Simulation summary

| Compound | Symmetry | Method | Theoretical band gap [eV] |
|---|---|---|---|
| rhombohedral Na2TlSbBr6 | R3, no. 146 | r2SCAN+rVV10 | 2.81 |